harmonic transition-state theory on r2SCAN+rVV10//rev-vdW-DF2 gives the reaction Ru(C6H6)(tmm)* → Ru(tmm)* + C6H6* on Ru(0001) precovered with 10.1 H per nm² (1.59 nm² cell, tmm: trimethylenemethane) (remark: the same calculation in rev-vdW-DF2 missed its lab check on clean surfaces' barriers; the search may have missed a lower arrangement of the layer; DFT didn't follow the whole path; may be too fast, as any rise to the separated fragments isn't counted) a log10 of the forward rate constant in s⁻¹ (200 °C) of 1.6, a log10 of the forward rate constant in s⁻¹ (300 °C) of 3.5 and a log10 of the forward rate constant in s⁻¹ (400 °C) of 4.9.
harmonic transition-state theory on rev-vdW-DF2 predicts that the reaction IrCl3* → IrCl2* + Cl* on Ir(111) precovered with 7.8 CH3 per nm² (1.03 nm² cell) (remark: this method missed its lab check on clean surfaces' barriers; may be too fast, as any rise to the separated fragments isn't counted) has a log10 of the forward rate constant in s⁻¹ (200 °C) of 5.6, a log10 of the forward rate constant in s⁻¹ (300 °C) of 6.9, a log10 of the forward rate constant in s⁻¹ (400 °C) of 7.8 and a log10 of the reaction probability per collision from the gas (300 °C, if the layer doesn't block it) of 0.0.
harmonic transition-state theory on optB88-vdW//rev-vdW-DF2 gives the reaction MoOF4* → MoF4* + O* on Mo(110) precovered with 10.7 CO per nm² (1.12 nm² cell) (remark: the same calculation in rev-vdW-DF2 missed its lab check on clean surfaces' barriers; a ligand has nearly left the adsorbed molecule; the barrier may be far too high, as the path may not begin at the reactant's lowest pose; the saddle has no imaginary mode on a rigid slab; may be too fast, as any rise to the separated fragments isn't counted) a log10 of the forward rate constant in s⁻¹ (200 °C) of 5.6, a log10 of the forward rate constant in s⁻¹ (300 °C) of 6.8 and a log10 of the forward rate constant in s⁻¹ (400 °C) of 7.7.
harmonic transition-state theory on RPBE//rev-vdW-DF2 predicts that the step C2H5* → CH3* + CH2* on the (131) surface of C54-TiSi2 (a < b < c) with Si/Ti termination has a log10 of the forward rate constant in s⁻¹ (200 °C) of 1.5, a log10 of the forward rate constant in s⁻¹ (300 °C) of 3.7, a log10 of the forward rate constant in s⁻¹ (400 °C) of 5.2 and a log10 of the backward rate constant in s⁻¹ (300 °C, per site at unit coverages) of 2.6.
harmonic transition-state theory on optB88-vdW//rev-vdW-DF2 gives the reaction Al(CH3CH(CH2)CH3)Cl2* → AlCl2* + CH3CH(CH2)CH3* on Al-terminated Ni2Al3(10-11) (remark: the same calculation in rev-vdW-DF2 missed its lab check on barriers) a log10 of the forward rate constant in s⁻¹ (200 °C) of 1.3, a log10 of the forward rate constant in s⁻¹ (300 °C) of 3.3, a log10 of the forward rate constant in s⁻¹ (400 °C) of 4.7, a log10 of the backward rate constant in s⁻¹ (300 °C, per site at unit coverages) of 4.9 and a log10 of the reaction probability per collision from the gas (300 °C) of 0.0.
harmonic transition-state theory on rev-vdW-DF2 predicts that the reaction Al(C2H5)3* → Al(C2H5)2* + C2H5* on Al/Ni-terminated NiAl(110) precovered with 0.6 iPr-amd per nm² (1.64 nm² cell, iPr-amd: N,N'-diisopropylacetamidinate) (remark: this method missed its lab check on clean surfaces' barriers; may be too fast, as any rise to the separated fragments isn't counted) has a log10 of the forward rate constant in s⁻¹ (200 °C) of 9.6, a log10 of the forward rate constant in s⁻¹ (300 °C) of 10.1, a log10 of the forward rate constant in s⁻¹ (400 °C) of 10.5 and a log10 of the reaction probability per collision from the gas (300 °C, if the layer doesn't block it) of 0.0.
harmonic transition-state theory on rev-vdW-DF2 predicts that the reaction Ru(acac)2* + H* → Ru(acac)* + Hacac* on Al/Ru-terminated RuAl(110) (Hacac: acetylacetone (enol), acac: acetylacetonate) (remark: this method missed its lab check on barriers; the saddle is only one stage's, and another may be higher; DFT didn't follow the whole path) has a log10 of the forward rate constant in s⁻¹ (200 °C, per site at unit coverages) of -11.1, a log10 of the forward rate constant in s⁻¹ (300 °C, per site at unit coverages) of -6.8, a log10 of the forward rate constant in s⁻¹ (400 °C, per site at unit coverages) of -3.8 and a log10 of the backward rate constant in s⁻¹ (300 °C, per site at unit coverages) of -2.1.
harmonic transition-state theory on optB88-vdW//rev-vdW-DF2 predicts that NH* → H* + N* on the Si-terminated HfSi(210) surface (b < c < a setting) (remark: the same calculation in rev-vdW-DF2 missed its lab check on barriers) has a log10 of the forward rate constant in s⁻¹ (200 °C) of -3.1, a log10 of the forward rate constant in s⁻¹ (300 °C) of -0.2, a log10 of the forward rate constant in s⁻¹ (400 °C) of 1.8 and a log10 of the backward rate constant in s⁻¹ (300 °C, per site at unit coverages) of 2.0.